| crystal | case | functional | remark | vertical level above valence band of 4H-SiC (charge +1 to 0) [eV] | relaxation energy after the vertical transition (charge +1 to 0) [eV] | vertical level above valence band of 4H-SiC (charge 0 to +1) [eV] | relaxation energy after the vertical transition (charge 0 to +1) [eV] | mass-weighted displacement ΔQ between the charge states (+1/0) [amu^½ Å] |
|---|---|---|---|---|---|---|---|---|
| Si vacancy near the nitrided SiO2/4H-SiC interfaces on both polar faces | 6.4 Å into the 4H-SiC from interface 2, the C face, (000-1), of 4H-SiC against nitrided SiO2, at a site bonded to 4 C | HSE06 | one site in one model; the defect moves or rebonds away from this site; this method missed its lab check; includes rebonding | 2.64 | 0.60 | 1.48 | 0.55 | 10.8 |